compound  case  method  remark  isotropic C-13 hyperfine coupling of the atom with the most spin (charge state +1) [MHz]
interstitial C near the interface of SiO2 on 4H-SiC(1-100)  6.2 Å into the 4H-SiC from interface 2, bonded to 1 C + 2 Si at charge +2, bonded to 4 Si at charge -2  HSE06  one site in one model; this method missed its lab check  24.9